{"compound": "Y3AuZn2", "space_group": "P-3m1", "system": "(11-20) surface, 7.5 Å film", "method": "r2SCAN", "E_surf [J/m2]": 1.14}
{"compound": "P1 Si1 Ta1 (100) surface", "space_group": "P4/nmm", "system": "5.1 Å film", "method": "r2SCAN", "E_surf [J/m2]": 2.29}